DFT results

DFT-LDA predicts that orthorhombic lithium thallium bromide LiTlBr$_{2}$ (Cmcm, #63) has a hole mass (harmonic mean over directions) of 0.669 m_e.
DFT (PBEsol) predicts that orthorhombic ZnBe$_{2}$HgS$_{2}$Se$_{2}$ (Cmm2, #35) has a hole mass (harmonic mean over directions) of 0.318 m_e, a shear modulus (Hill average) of 33.09 GPa, a Young's modulus (Hill average) of 86.39 GPa, a highest zone-centre vibration of the computed cell of 513.8 cm⁻¹, an energy of mixing from HgZn3S2Se2 and HgBe3S2Se2 in the Cmm2 structure of 1.523 meV/atom and a Poisson's ratio (Hill average) of 0.305.